| crystal | space group | system | theory | remark | result |
|---|---|---|---|---|---|
| CsNaSb | I4/mmm | Bi_Sb center, site fraction 1/10 | PBEsol | - | average DOS within approximately ±0.4 eV of the Fermi level 0.262 states/eV per atom |
| Cd3HgS3Se | Cm | (010) surface, 8.4 Å film | vdW-DF2 | - | E_vac − E_CBM 4.89 eV |
| Sc5PdGa4 | P4/mmm | (101) facet, t_film = 13.0 Å | r2SCAN+SOC | - | average DOS within approximately ±0.2 eV of the Fermi level 0.603 states/eV per atom |
| Cd4S3Te | R3m | (11-20) surface, 8.5 Å film | HSE06 | - | average nearest-neighbour interatomic distance 2.527 Å; distance between the top and bottom atomic planes of the slab 7.642 Å; closest atom–atom distance 2.466 Å |
| ordered Hf2Sb0.5As0.5 | Cmcm | - | PBEsol | - | average DOS within approximately ±0.4 eV of the Fermi level 0.586 states/eV per atom; Hf2As–Hf2Sb mixing energy (I4/mmm endmembers as reference) 33.76 meV per atom |
| Rh2Al3 | P-3m1 | V_Al (q = 0) center (6-fold site), 30 atoms per supercell | HSE12 | - | average DOS within approximately ±0.4 eV of the Fermi level 0.391 states/eV per atom |
| Ti3Pd2 | P4/mmm | - | PBEsol | - | bulk modulus B 160 GPa |
| Sn3Si5Ge8 | Pm | Ga substituting for Si (site 3 of 5), 1 in 10 | SG4 | doubtful: it includes the strain energy of another functional's geometry | energy of substitution -0.16 eV |